According to r2SCAN, LaMgB5O10 (P2_1/c, no. 14) has an electron density of states mass of 31 m_e, an effective density of conduction states at 300 K of 4.2e+21 per cm³, a distance to the next conduction band of 0.00 eV, a hole mass of 16 m_e, a hole density of states mass of 13 m_e and an effective density of valence states at 300 K of 1.2e+21 per cm³. According to r2SCAN+rVV10, LaBiSe3 (Pnma, no. 62) has an electron density of states mass of 1.8 m_e, an effective density of conduction states at 300 K of 5.9e+19 per cm³, a distance to the next conduction band of 0.00 eV, a hole mass of 0.76 m_e, a hole density of states mass of 1.5 m_e and an effective density of valence states at 300 K of 4.7e+19 per cm³. According to r2SCAN, LaHSe (P6_3/mmc, no. 194) has an electron density of states mass of 0.43 m_e, an effective density of conduction states at 300 K of 7e+18 per cm³, a distance to the next conduction band of 0.51 eV, a hole mass of 0.77 m_e, a hole density of states mass of 1.8 m_e and an effective density of valence states at 300 K of 6e+19 per cm³. At the r2SCAN level, ThCr2Si2-type BaZn2P2 shows an electron density of states mass of 0.37 m_e, an effective density of conduction states at 300 K of 5.7e+18 per cm³, a distance to the next conduction band of 0.99 eV, a hole mass of 0.42 m_e, a hole density of states mass of 0.52 m_e and an effective density of valence states at 300 K of 9.4e+18 per cm³. According to r2SCAN, Fe2As3P (Pm, no. 6) has an electron density of states mass of 2.4 m_e, an effective density of conduction states at 300 K of 9.1e+19 per cm³, a distance to the next conduction band of 0.33 eV, a hole mass of 1.7 m_e, a hole density of states mass of 3.0 m_e and an effective density of valence states at 300 K of 1.3e+20 per cm³. According to r2SCAN+rVV10, Rb2HgTe (Fm-3m, no. 225) has an electron density of states mass of 2.4 m_e, an effective density of conduction states at 300 K of 9.3e+19 per cm³, a distance to the next conduction band of 0.34 eV, a hole mass of 0.93 m_e, a hole density of states mass of 3.6 m_e and an effective density of valence states at 300 K of 1.7e+20 per cm³. At the r2SCAN+rVV10 level, CsKPtH2 (R3m) shows an electron density of states mass of 2.5 m_e, an effective density of conduction states at 300 K of 9.7e+19 per cm³, a distance to the next conduction band of 1.72 eV, a hole mass of 48 m_e and a distance to the next valence band of 0.00 eV. At the r2SCAN level, Na2TlSbF6 (R3, no. 146) shows an electron density of states mass of 1.7 m_e, an effective density of conduction states at 300 K of 5.5e+19 per cm³, a distance to the next conduction band of 0.66 eV, a hole mass of 9.8 m_e, a hole density of states mass of 12 m_e and an effective density of valence states at 300 K of 1e+21 per cm³. At the r2SCAN level, KNaAmNbO5 (P4/nmm, no. 129) shows an electron density of states mass of 8.5 m_e, an effective density of conduction states at 300 K of 6.3e+20 per cm³, a distance to the next conduction band of its spin of 1.39 eV, a hole mass of 18 m_e, a hole density of states mass of 19 m_e and an effective density of valence states at 300 K of 2e+21 per cm³. At the r2SCAN+rVV10 level, C10H16ClN3O3 (P-1, no. 2) shows an electron density of states mass of 12 m_e, an effective density of conduction states at 300 K of 1e+21 per cm³, a distance to the next conduction band of 0.10 eV, a hole mass of 4.4 m_e, a hole density of states mass of 4.3 m_e and an effective density of valence states at 300 K of 2.2e+20 per cm³. According to r2SCAN+rVV10, SrSn4Te5 (Immm, no. 71) has an electron density of states mass of 0.62 m_e, an effective density of conduction states at 300 K of 1.2e+19 per cm³, a distance to the next conduction band of 0.01 eV, a hole mass of 0.10 m_e, a hole density of states mass of 0.16 m_e and an effective density of valence states at 300 K of 1.6e+18 per cm³. At the r2SCAN+U level, VSiF6 (R-3, no. 148) shows an electron density of states mass of 5.1 m_e, an effective density of conduction states at 300 K of 2.9e+20 per cm³, a distance to the next conduction band of its spin of 0.25 eV, a distance to the conduction bottom of the other spin of 0.60 eV, a hole density of states mass of 40 m_e and an effective density of valence states at 300 K of 6.4e+21 per cm³. According to r2SCAN+rVV10, RbKMg2P2 (P4mm, no. 99) has an electron density of states mass of 0.23 m_e, an effective density of conduction states at 300 K of 2.8e+18 per cm³, a distance to the next conduction band of 0.10 eV, a hole mass of 0.93 m_e, a hole density of states mass of 2.6 m_e and an effective density of valence states at 300 K of 1.1e+20 per cm³. According to r2SCAN, CdGeTeO6 (P-31c, no. 163) has an electron density of states mass of 0.29 m_e, an effective density of conduction states at 300 K of 4e+18 per cm³, a distance to the next conduction band of 1.51 eV, a hole mass of 4.5 m_e, a hole density of states mass of 19 m_e and an effective density of valence states at 300 K of 2e+21 per cm³. According to r2SCAN+rVV10, CaAg2HgCl6 (R3, no. 146) has an electron density of states mass of 0.49 m_e, an effective density of conduction states at 300 K of 8.6e+18 per cm³, a distance to the next conduction band of 2.09 eV, a hole mass of 2.5 m_e, a hole density of states mass of 7.6 m_e and an effective density of valence states at 300 K of 5.2e+20 per cm³. At the r2SCAN+U level, Cr8O21 (P-1) shows an electron density of states mass of 9.3 m_e, an effective density of conduction states at 300 K of 7.1e+20 per cm³, a distance to the next conduction band of its spin of 0.00 eV, a hole mass of 24 m_e, a hole density of states mass of 12 m_e and an effective density of valence states at 300 K of 1e+21 per cm³. At the r2SCAN+rVV10 level, Rb2IBr8 (P-1, no. 2) shows an electron density of states mass of 7.2 m_e, an effective density of conduction states at 300 K of 4.8e+20 per cm³, a distance to the next conduction band of its spin of 1.49 eV, a hole mass of 7.8 m_e, a hole density of states mass of 6.5 m_e and an effective density of valence states at 300 K of 4.2e+20 per cm³. At the r2SCAN+rVV10 level, RbK3ZnSb2 (P6_3/mmc, no. 194) shows an electron density of states mass of 0.23 m_e, an effective density of conduction states at 300 K of 2.8e+18 per cm³, a distance to the next conduction band of 0.56 eV, a hole mass of 2.2 m_e, a hole density of states mass of 10 m_e and an effective density of valence states at 300 K of 8.1e+20 per cm³. According to r2SCAN, Ag4TeO5 (I4/m, no. 87) has an electron density of states mass of 0.45 m_e, an effective density of conduction states at 300 K of 7.5e+18 per cm³, a distance to the next conduction band of 3.17 eV, a hole mass of 2.6 m_e, a hole density of states mass of 2.7 m_e and an effective density of valence states at 300 K of 1.1e+20 per cm³. According to r2SCAN+rVV10, C12H22N2O3S (Pc, no. 7) has an electron density of states mass of 26 m_e, an effective density of conduction states at 300 K of 3.4e+21 per cm³, a distance to the next conduction band of 0.00 eV, a hole mass of 22 m_e, a hole density of states mass of 12 m_e and an effective density of valence states at 300 K of 1e+21 per cm³. According to r2SCAN, AgV3O8 (C2/m, no. 12) has an electron density of states mass of 2.6 m_e, an effective density of conduction states at 300 K of 1e+20 per cm³, a distance to the next conduction band of 0.36 eV, a hole mass of 1.9 m_e, a hole density of states mass of 6.4 m_e and an effective density of valence states at 300 K of 4.1e+20 per cm³. According to r2SCAN, ScAlCr2S6 (R3) has an electron density of states mass of 1.5 m_e, an effective density of conduction states at 300 K of 4.8e+19 per cm³, a distance to the next conduction band of its spin of 0.45 eV, a distance to the conduction bottom of the other spin of 0.53 eV, a hole mass of 1.6 m_e and a hole density of states mass of 0.99 m_e. According to r2SCAN+U+rVV10, FeGe2F6 (C2/c, no. 15) has an electron density of states mass of 1.1 m_e, an effective density of conduction states at 300 K of 2.9e+19 per cm³, a distance to the next conduction band of its spin of 0.81 eV, a hole mass of 41 m_e, a hole density of states mass of 18 m_e and an effective density of valence states at 300 K of 2e+21 per cm³. According to r2SCAN, KCe2PaO6(O2) (P2/m, no. 10) has an electron density of states mass of 18 m_e, an effective density of conduction states at 300 K of 1.9e+21 per cm³, a distance to the next conduction band of 0.00 eV, a hole mass of 9.4 m_e, a hole density of states mass of 7.2 m_e and an effective density of valence states at 300 K of 4.8e+20 per cm³. At the r2SCAN level, SrHgZn2F8 (I-4, no. 82) shows an electron density of states mass of 0.55 m_e, an effective density of conduction states at 300 K of 1e+19 per cm³, a distance to the next conduction band of 4.24 eV, a hole mass of 4.9 m_e, a hole density of states mass of 9.9 m_e and an effective density of valence states at 300 K of 7.9e+20 per cm³. At the r2SCAN level, CsAgH2 (I-42d, no. 122) shows an electron density of states mass of 0.25 m_e, an effective density of conduction states at 300 K of 3.1e+18 per cm³, a distance to the next conduction band of 1.07 eV, a hole mass of 1.9 m_e, a hole density of states mass of 4.6 m_e and an effective density of valence states at 300 K of 2.5e+20 per cm³. According to r2SCAN, RbReF8 (P4/nmm) has an electron density of states mass of 20 m_e, an effective density of conduction states at 300 K of 2.3e+21 per cm³, a distance to the next conduction band of 0.00 eV, a hole mass of 31 m_e, a hole density of states mass of 23 m_e and an effective density of valence states at 300 K of 2.7e+21 per cm³. According to r2SCAN, Cu2AmO2(PO4)2 (C2/m, no. 12) has an electron density of states mass of 10 m_e, an effective density of conduction states at 300 K of 8.3e+20 per cm³, a distance to the next conduction band of its spin of 0.35 eV, a hole mass of 2.6 m_e, a hole density of states mass of 4.0 m_e and an effective density of valence states at 300 K of 2e+20 per cm³. According to r2SCAN+rVV10, Na2MgPuCl8 (P2/m, no. 10) has an electron density of states mass of 9.9 m_e, an effective density of conduction states at 300 K of 7.8e+20 per cm³, a distance to the next conduction band of its spin of 0.05 eV, a distance to the conduction bottom of the other spin of 1.11 eV, a hole mass of 19 m_e and a hole density of states mass of 10 m_e. According to r2SCAN+rVV10, HgNpCl3 (P-1, no. 2) has an electron density of states mass of 10 m_e, an effective density of conduction states at 300 K of 8.5e+20 per cm³, a distance to the next conduction band of its spin of 0.02 eV, a hole mass of 30 m_e, a hole density of states mass of 11 m_e and an effective density of valence states at 300 K of 9e+20 per cm³. At the r2SCAN+rVV10 level, RbBaUS4 (I4mm, no. 107) shows an electron density of states mass of 9.9 m_e, an effective density of conduction states at 300 K of 7.8e+20 per cm³, a distance to the next conduction band of its spin of 0.00 eV, a hole density of states mass of 26 m_e, an effective density of valence states at 300 K of 3.4e+21 per cm³ and a distance to the next valence band of its spin of 0.20 eV. At the r2SCAN+rVV10 level, KZn2TlSb2 (P-3m1, no. 164) shows an electron density of states mass of 0.61 m_e, an effective density of conduction states at 300 K of 1.2e+19 per cm³, a distance to the next conduction band of 0.64 eV, a hole mass of 0.43 m_e, a hole density of states mass of 0.97 m_e and an effective density of valence states at 300 K of 2.4e+19 per cm³.